DFT-HSE06 gives the oxygen vacancy near the interface of nitridation-treated SiO₂ on the polar surfaces of 4H-SiC (C-face 4H-SiC(0001̄) with nitrided SiO₂, site bonded to 2 Si in the amorphous SiO₂, 5.4 Å from interface 2) (remark: one site in one model; the carrier is trapped on other atoms nearby; its rebonding leaves an atom further out short of a bond; this method missed its lab check) a +1/0 trap level above the valence band edge of 4H-SiC of 1.54 eV, a +1/0 transition level below the CBM of 4H-SiC of 1.60 eV, an E(+1/0) − EV, with EV of amorphous SiO₂ of 3.86 eV and a trap depth below the conduction band of amorphous SiO₂, +1/0 transition of 3.62 eV.